Relaxed structures from a DFT study of B on Ga's site at the As core of the Lomer edge dislocation in GaAs (F-43m)

They can include metastable forms and reference structures, such as a clean host or a free molecule. Learned potentials proposed many of the starting structures, and made any amorphous part.

The defect in the dipole's cell (As280BGa279, charge -2), relaxed in r2SCAN:
560
Lattice="19.9079 -20.1493 -2.0116 19.9108 20.1493 1.9971 0 0 16.0337" pbc="T T T"
Ga 27.804 -0.539 -0.06
Ga 19.942 -18 -0.01
As 22.04 -16.564 -0.011
As 18.08 -16.491 -0.007
Ga 24.434 -12.286 -0.011
Ga 20.449 -12.238 -0.008
Ga 16.542 -12.145 -0.006
Ga 12.61 -12.013 -0.024
As 26.511 -10.893 -0.012
As 18.53 -10.754 -0.007
As 22.462 -10.803 -0.008
As 10.613 -10.68 -0.007
As 14.619 -10.7 -0.015
Ga 8.63 -6.676 -0.002
Ga 12.598 -6.675 -0.005
Ga 16.499 -6.566 -0.006
Ga 20.376 -6.473 -0.007
Ga 24.398 -6.458 -0.008
Ga 28.488 -6.39 -0.011
Ga 32.561 -6.391 -0.012
As 10.614 -5.363 -0.004
As 6.725 -5.224 -0.003
As 14.504 -5.225 -0.005
As 18.357 -5.039 -0.006
As 22.326 -5.025 -0.008
As 26.375 -4.969 -0.009
As 34.678 -4.977 -0.015
As 30.522 -4.871 -0.011
Ga 9.397 -1.237 -0.003
Ga 11.832 -1.238 -0.004
Ga 5.546 -0.82 -0.002
Ga 15.681 -0.82 -0.006
Ga 1.529 -0.737 0
Ga 19.695 -0.738 -0.009
Ga 23.727 -0.7 -0.006
Ga 37.3 -0.695 -0.016
Ga 33.217 -0.616 -0.022
Ga 28.777 2.686 1.923
As 19.55 -19.401 1.994
Ga 18.303 -15.082 1.997
Ga 22.257 -15.14 1.994
As 20.338 -13.657 1.998
As 24.345 -13.739 1.994
As 16.469 -13.525 1.996
Ga 18.532 -9.36 1.997
Ga 22.468 -9.356 1.997
Ga 26.507 -9.401 1.992
Ga 10.615 -9.338 1.998
Ga 14.618 -9.348 1.99
As 8.605 -8.022 1.999
As 12.622 -8.02 1.998
As 16.57 -7.943 1.995
As 20.473 -7.899 1.997
As 24.477 -7.921 1.995
As 28.508 -7.887 1.993
Ga 10.614 -4.031 2.001
Ga 6.841 -3.863 2.002
Ga 14.389 -3.862 1.999
Ga 18.166 -3.625 1.998
Ga 22.141 -3.591 1.995
Ga 26.258 -3.481 1.978
Ga 34.809 -3.511 1.987
Ga 30.524 -3.353 1.985
As 8.79 -2.514 2.001
As 12.439 -2.514 2
As 5.116 -2.215 2.002
As 16.113 -2.214 1.998
As 20.052 -2.145 1.996
As 24.067 -2.114 1.997
As 36.983 -2.118 1.988
As 32.82 -2.004 1.988
As 28.242 -1.948 1.955
Ga 8.182 1.91 2.001
Ga 13.049 1.91 2
Ga 4.052 2.102 2.003
Ga 17.178 2.101 1.998
Ga 21.193 2.147 2.001
Ga 25.106 2.216 1.998
Ga 35.937 2.213 1.991
Ga 32.237 2.662 1.967
As 10.617 3.103 2
As 6.24 3.468 2.002
As 14.991 3.467 1.999
As 19.098 3.583 2
As 23.054 3.655 1.997
As 26.758 3.936 1.994
As 34.267 3.918 1.986
As 30.517 4.276 1.992
Ga 8.602 7.715 2
Ga 12.634 7.714 1.999
Ga 16.712 7.858 1.998
Ga 20.699 7.904 1.993
Ga 24.618 7.975 1.975
Ga 28.511 8.163 1.994
As 10.618 9.236 2
As 14.635 9.253 2
As 18.686 9.339 1.995
As 22.627 9.376 1.986
As 26.505 9.465 1.991
Ga 24.639 13.587 1.994
Ga 16.747 13.684 1.998
Ga 20.765 13.673 1.996
As 18.815 15.121 1.998
As 22.78 15.112 1.995
Ga 19.946 -18 3.999
As 22.042 -16.563 3.998
As 18.084 -16.491 4.002
Ga 24.435 -12.285 3.998
Ga 20.451 -12.236 4.002
Ga 16.541 -12.149 4.001
Ga 12.627 -11.988 4.004
As 26.511 -10.89 3.997
As 18.529 -10.756 4.001
As 22.464 -10.8 4.002
As 10.614 -10.678 4.005
As 14.633 -10.684 4.003
Ga 8.631 -6.68 4.005
Ga 12.599 -6.678 4.003
Ga 16.495 -6.573 4.002
Ga 20.377 -6.472 4
Ga 24.405 -6.448 3.993
Ga 28.49 -6.384 3.995
Ga 32.561 -6.387 3.994
As 10.614 -5.367 4.004
As 6.725 -5.227 4.005
As 14.504 -5.226 4.003
As 18.354 -5.044 4.001
As 22.327 -5.023 3.999
As 26.383 -4.952 3.989
As 34.678 -4.974 3.992
As 30.523 -4.864 3.991
Ga 9.397 -1.238 4.004
Ga 11.832 -1.238 4.004
Ga 5.549 -0.821 4.006
Ga 15.68 -0.821 4.003
Ga 1.535 -0.738 4.008
Ga 19.694 -0.739 4.001
Ga 23.737 -0.694 4.002
Ga 37.313 -0.696 3.992
Ga 27.802 -0.617 3.993
Ga 33.248 -0.623 3.995
As 7.748 0.529 4.005
As 13.481 0.528 4.004
As 3.676 0.698 4.008
As 17.553 0.698 4.001
As 21.587 0.746 4.004
As 25.61 0.841 3.999
As 35.439 0.839 3.996
As 29.273 1.348 3.958
As 31.759 1.335 3.984
Ga 10.616 4.631 4.005
Ga 6.404 4.912 4.006
Ga 14.828 4.91 4.003
Ga 18.882 5.007 4.004
Ga 22.834 5.065 4
Ga 26.675 5.3 4.003
Ga 34.364 5.29 3.992
Ga 30.518 5.565 4.001
As 8.583 6.21 4.005
As 12.649 6.21 4.004
As 16.795 6.408 4.005
As 20.802 6.489 4
As 24.662 6.628 4
As 28.512 6.833 4
As 32.529 6.826 3.995
Ga 10.617 10.745 4.004
Ga 14.636 10.744 4.004
Ga 18.677 10.786 4
Ga 22.615 10.778 3.992
Ga 26.512 10.811 3.997
As 16.669 12.221 4.002
As 20.672 12.241 3.997
As 24.562 12.214 3.997
As 12.635 12.26 4.004
Ga 22.974 16.526 4
Ga 19.002 16.555 4.003
As 21.087 18.005 4.002
As 19.55 -19.401 6.003
Ga 18.303 -15.082 6.007
Ga 22.257 -15.14 6.003
As 20.337 -13.658 6.006
As 24.345 -13.739 6.002
As 16.469 -13.525 6.007
Ga 18.533 -9.36 6.005
Ga 26.508 -9.397 6.001
Ga 30.525 -9.401 6.002
Ga 10.615 -9.337 6.011
Ga 14.619 -9.347 6.015
Ga 22.473 -9.349 6.005
As 8.605 -8.022 6.011
As 12.623 -8.019 6.009
As 16.572 -7.942 6.01
As 20.474 -7.898 6.005
As 24.483 -7.91 6.004
As 28.508 -7.881 6.002
Ga 10.614 -4.031 6.008
Ga 6.841 -3.863 6.009
Ga 14.388 -3.863 6.007
Ga 18.164 -3.626 6.005
Ga 22.14 -3.59 6.003
Ga 26.244 -3.506 6.005
Ga 34.811 -3.513 5.998
Ga 30.527 -3.366 6.001
As 8.79 -2.514 6.008
As 12.439 -2.515 6.008
As 5.117 -2.215 6.01
As 16.112 -2.215 6.006
As 20.05 -2.146 6.004
As 24.067 -2.115 6.006
As 36.985 -2.118 5.996
As 28.229 -1.999 6.002
As 32.824 -2.007 6.001
Ga 8.183 1.91 6.01
Ga 13.047 1.91 6.008
Ga 4.053 2.102 6.012
Ga 17.176 2.101 6.005
Ga 21.19 2.147 6.007
Ga 25.103 2.214 6.003
Ga 35.943 2.214 6
Ga 28.786 2.665 6.005
Ga 32.252 2.662 5.998
As 10.616 3.103 6.009
As 6.241 3.468 6.01
As 14.989 3.467 6.007
As 19.095 3.584 6.008
As 23.052 3.656 6.004
As 26.764 3.926 6.005
As 34.276 3.921 5.999
As 30.52 4.263 6.002
Ga 8.602 7.717 6.009
Ga 12.631 7.716 6.009
Ga 16.706 7.861 6.009
Ga 20.69 7.909 6.005
Ga 24.591 8.006 6.005
Ga 28.507 8.167 6.003
As 10.616 9.239 6.01
As 14.63 9.256 6.01
As 18.679 9.343 6.006
As 22.606 9.395 6.005
As 26.5 9.469 6.003
Ga 24.639 13.583 6.003
Ga 16.748 13.685 6.006
Ga 20.769 13.666 6.005
As 18.819 15.118 6.006
As 22.781 15.11 6.004
Ga 19.942 -18 8.008
As 22.04 -16.564 8.006
As 18.08 -16.491 8.011
Ga 24.435 -12.285 8.006
Ga 20.45 -12.237 8.009
Ga 16.542 -12.145 8.009
Ga 12.61 -12.013 8.032
As 26.511 -10.891 8.004
As 18.53 -10.754 8.009
As 22.463 -10.801 8.008
As 10.614 -10.68 8.016
As 14.619 -10.7 8.02
Ga 8.631 -6.675 8.013
Ga 12.598 -6.675 8.012
Ga 16.5 -6.565 8.011
Ga 20.378 -6.472 8.009
Ga 24.405 -6.448 8.013
Ga 28.489 -6.384 8.009
Ga 32.561 -6.386 8.008
As 10.614 -5.363 8.013
As 6.725 -5.224 8.014
As 14.505 -5.224 8.012
As 18.359 -5.039 8.011
As 22.328 -5.023 8.008
As 26.383 -4.952 8.022
As 34.677 -4.973 8.004
As 30.523 -4.863 8.012
Ga 9.397 -1.238 8.012
Ga 11.832 -1.239 8.012
Ga 5.549 -0.821 8.014
Ga 15.68 -0.821 8.011
Ga 1.535 -0.738 8.016
Ga 19.693 -0.74 8.009
Ga 23.737 -0.694 8.011
Ga 37.313 -0.696 8
Ga 27.801 -0.617 8.011
Ga 33.248 -0.623 8.007
As 7.748 0.528 8.014
As 13.481 0.528 8.012
As 3.676 0.698 8.016
As 17.553 0.697 8.009
As 21.587 0.746 8.01
As 25.61 0.841 8.007
As 35.439 0.839 8.004
As 31.759 1.335 8.013
Ga 10.616 4.63 8.013
Ga 6.404 4.911 8.015
Ga 14.828 4.91 8.012
Ga 18.882 5.007 8.012
Ga 22.834 5.064 8.009
Ga 26.675 5.3 8.006
Ga 34.364 5.29 8.006
Ga 30.518 5.565 8.003
As 8.583 6.21 8.014
As 12.649 6.21 8.013
As 16.795 6.407 8.013
As 20.802 6.488 8.009
As 24.662 6.629 8.01
As 28.512 6.833 8.005
As 32.529 6.826 8.007
Ga 14.635 10.748 8.015
Ga 18.676 10.788 8.012
Ga 22.614 10.778 8.019
Ga 26.512 10.811 8.01
As 16.668 12.223 8.012
As 20.672 12.242 8.014
As 24.562 12.215 8.01
As 12.633 12.265 8.014
Ga 22.975 16.526 8.008
Ga 19.004 16.554 8.01
As 21.089 18.005 8.009
As 29.273 1.348 8.051
As 19.541 -19.401 10.012
Ga 18.301 -15.084 10.015
Ga 22.256 -15.14 10.011
As 20.336 -13.658 10.014
As 24.345 -13.74 10.01
As 16.472 -13.519 10.013
Ga 18.533 -9.359 10.013
Ga 22.469 -9.355 10.012
Ga 26.508 -9.401 10.009
Ga 10.614 -9.332 10.018
Ga 14.623 -9.34 10.015
As 8.605 -8.017 10.018
As 12.623 -8.017 10.016
As 16.575 -7.937 10.015
As 20.474 -7.898 10.013
As 24.477 -7.921 10.011
As 28.508 -7.887 10.01
Ga 10.615 -4.03 10.017
Ga 6.841 -3.861 10.018
Ga 14.389 -3.862 10.016
Ga 18.167 -3.623 10.015
Ga 22.142 -3.591 10.012
Ga 26.258 -3.481 10.033
Ga 34.808 -3.511 10.01
Ga 30.523 -3.353 10.018
As 8.79 -2.513 10.017
As 12.439 -2.514 10.017
As 5.116 -2.213 10.019
As 16.114 -2.213 10.016
As 20.053 -2.144 10.014
As 24.067 -2.114 10.016
As 36.982 -2.116 10.005
As 32.819 -2.004 10.014
As 28.241 -1.948 10.049
Ga 8.182 1.91 10.018
Ga 13.049 1.91 10.016
Ga 4.052 2.102 10.021
Ga 17.178 2.101 10.013
Ga 21.193 2.146 10.013
Ga 25.105 2.216 10.008
Ga 35.937 2.213 10.009
Ga 32.236 2.662 10.029
As 10.617 3.103 10.017
As 6.24 3.468 10.019
As 14.991 3.467 10.016
As 19.098 3.583 10.016
As 23.054 3.655 10.012
As 26.758 3.936 10.015
As 34.267 3.917 10.012
As 30.517 4.275 10.012
Ga 8.602 7.716 10.017
Ga 12.634 7.715 10.018
Ga 16.711 7.859 10.018
Ga 20.699 7.905 10.017
Ga 24.618 7.975 10.036
Ga 28.511 8.163 10.011
As 10.618 9.238 10.017
As 14.634 9.254 10.018
As 18.686 9.34 10.016
As 22.627 9.376 10.024
As 26.505 9.465 10.015
Ga 24.64 13.587 10.013
Ga 16.746 13.687 10.017
Ga 20.765 13.673 10.016
As 18.815 15.122 10.016
As 22.781 15.112 10.013
Ga 28.777 2.686 10.087
Ga 19.934 -17.999 12.016
As 22.035 -16.564 12.014
As 18.067 -16.493 12.018
Ga 24.435 -12.286 12.014
Ga 20.451 -12.238 12.018
Ga 16.544 -12.144 12.018
Ga 12.626 -11.989 12.02
As 26.511 -10.893 12.013
As 18.532 -10.753 12.018
As 22.463 -10.802 12.017
As 10.615 -10.674 12.021
As 14.632 -10.685 12.019
Ga 8.631 -6.674 12.022
Ga 12.598 -6.675 12.02
Ga 16.498 -6.566 12.019
Ga 20.376 -6.473 12.017
Ga 24.398 -6.458 12.015
Ga 28.488 -6.39 12.015
Ga 32.561 -6.391 12.014
As 10.614 -5.363 12.021
As 6.725 -5.223 12.023
As 14.504 -5.224 12.02
As 18.357 -5.04 12.019
As 22.326 -5.025 12.016
As 26.375 -4.969 12.02
As 34.678 -4.977 12.01
As 30.522 -4.871 12.014
Ga 9.397 -1.237 12.021
Ga 11.832 -1.237 12.022
Ga 5.547 -0.82 12.023
Ga 15.682 -0.82 12.02
Ga 1.529 -0.737 12.025
Ga 19.695 -0.738 12.019
Ga 23.727 -0.7 12.019
Ga 37.3 -0.694 12.01
Ga 33.217 -0.616 12.025
As 7.747 0.529 12.022
As 13.483 0.528 12.02
As 3.672 0.698 12.025
As 17.557 0.697 12.017
As 21.592 0.745 12.017
As 25.598 0.834 12.01
As 35.42 0.838 12.012
As 31.707 1.344 12.044
Ga 10.619 4.63 12.022
Ga 6.404 4.911 12.023
Ga 14.835 4.909 12.021
Ga 18.897 5.003 12.023
Ga 22.857 5.058 12.022
Ga 34.371 5.299 12.008
Ga 30.492 5.518 12.05
As 8.584 6.21 12.022
As 12.654 6.208 12.021
As 16.805 6.404 12.022
As 20.82 6.482 12.02
As 24.713 6.584 12.045
As 28.519 6.833 12.018
As 32.504 6.794 12.039
Ga 10.617 10.745 12.022
Ga 14.637 10.745 12.022
Ga 18.678 10.787 12.019
Ga 22.612 10.784 12.019
Ga 26.514 10.815 12.017
As 16.669 12.221 12.02
As 20.67 12.245 12.019
As 24.562 12.216 12.017
As 12.635 12.26 12.022
Ga 22.974 16.527 12.017
Ga 19.001 16.557 12.02
As 21.087 18.006 12.018
Ga 27.804 -0.539 12.064
Ga 26.739 5.235 12.067
As 29.207 1.511 12.246
As 19.542 -19.401 14.02
Ga 18.3 -15.084 14.022
Ga 22.256 -15.141 14.018
As 20.335 -13.659 14.022
As 24.345 -13.74 14.018
As 16.472 -13.519 14.023
Ga 18.533 -9.359 14.022
Ga 22.468 -9.356 14.021
Ga 26.507 -9.402 14.017
Ga 10.614 -9.333 14.025
Ga 14.623 -9.34 14.024
As 8.605 -8.017 14.026
As 12.623 -8.017 14.025
As 16.575 -7.937 14.024
As 20.474 -7.899 14.022
As 24.477 -7.921 14.02
As 28.508 -7.889 14.018
Ga 10.614 -4.03 14.026
Ga 6.841 -3.861 14.027
Ga 14.388 -3.862 14.025
Ga 18.165 -3.624 14.023
Ga 22.138 -3.593 14.02
Ga 26.239 -3.507 14.022
Ga 34.808 -3.516 14.015
Ga 30.518 -3.369 14.018
As 8.79 -2.512 14.025
As 12.438 -2.514 14.026
As 5.115 -2.213 14.028
As 16.112 -2.214 14.024
As 20.051 -2.146 14.022
As 24.063 -2.118 14.024
As 36.979 -2.118 14.013
As 28.219 -1.996 14.019
As 32.812 -2.018 14.018
Ga 8.182 1.91 14.027
Ga 13.059 1.911 14.025
Ga 4.048 2.102 14.029
Ga 17.205 2.102 14.022
Ga 21.254 2.149 14.024
Ga 25.212 2.217 14.02
Ga 35.917 2.213 14.017
B 28.882 2.719 14.021
Ga 32.25 2.679 14.015
As 10.621 3.103 14.025
As 6.239 3.468 14.027
As 15.007 3.465 14.024
As 19.137 3.579 14.025
As 23.139 3.65 14.021
As 27.054 3.759 14.021
As 34.263 3.94 14.016
As 30.374 4.126 14.019
Ga 8.603 7.715 14.026
Ga 12.634 7.714 14.025
Ga 16.712 7.858 14.025
Ga 20.698 7.905 14.021
Ga 24.605 7.992 14.022
Ga 28.512 8.168 14.02
As 10.618 9.236 14.025
As 14.635 9.253 14.026
As 18.685 9.339 14.022
As 22.618 9.386 14.022
As 26.504 9.468 14.02
Ga 24.64 13.587 14.021
Ga 16.748 13.684 14.024
Ga 20.766 13.673 14.023
As 18.816 15.121 14.024
As 22.781 15.112 14.021
As 29.207 1.512 15.795
As 7.747 0.529 16.031
As 13.483 0.528 16.03
As 3.672 0.698 16.034
As 17.557 0.697 16.027
As 21.591 0.745 16.031
As 25.598 0.834 16.03
As 35.42 0.838 16.022
As 31.708 1.344 15.987
Ga 10.619 4.63 16.029
Ga 6.404 4.911 16.031
Ga 14.836 4.909 16.027
Ga 18.897 5.003 16.026
Ga 22.857 5.058 16.02
Ga 26.738 5.235 15.975
Ga 34.371 5.299 16.024
Ga 30.492 5.518 15.987
As 8.584 6.209 16.03
As 12.654 6.208 16.029
As 16.805 6.404 16.028
As 20.82 6.482 16.023
As 24.714 6.584 15.999
As 28.519 6.832 16.021
As 32.504 6.794 15.996
Ga 10.618 10.744 16.03
Ga 14.637 10.744 16.03
Ga 18.678 10.787 16.026
Ga 22.612 10.783 16.025
Ga 26.514 10.815 16.023
As 16.669 12.221 16.028
As 20.67 12.245 16.026
As 24.562 12.216 16.024
As 12.635 12.259 16.03
Ga 22.973 16.527 16.025
Ga 19 16.556 16.028
As 21.085 18.005 16.027
